spinel zinc thiochromite
functional: r²SCAN, with HSE06's ε∞
remark: the highest of several
zone-center LO phonon frequency: 395 cm^-1

perovskite KTO
functional: r²SCAN
remark: the highest of several
zone-center LO phonon frequency: 798 cm^-1

rutile ruthenium(IV) oxide
functional: HSEsol
remark: the highest of several in any direction
zone-center LO phonon frequency: 807 cm^-1

2H-tungsten diselenide
functional: HSE06+D3
remark: the highest of several in any direction
zone-center LO phonon frequency: 327 cm^-1

rhombohedral chromium tribromide
functional: HSE06+D3
remark: D3 may have made this false; the highest of several in any direction
zone-center LO phonon frequency: 328 cm^-1

Ba2CuTeO6 (space group C2/m)
functional: r²SCAN+rVV10
remark: the highest of several in any direction; with HSE06's ε∞
zone-center LO phonon frequency: 733 cm^-1

Na2Ti3O7 (space group P21/m)
functional: HSE06
remark: the highest of several in any direction
zone-center LO phonon frequency: 979 cm^-1

double perovskite cesium sodium iron chloride
functional: r²SCAN+U+rVV10
remark: the highest of several; with HSE06's ε∞
zone-center LO phonon frequency: 309 cm^-1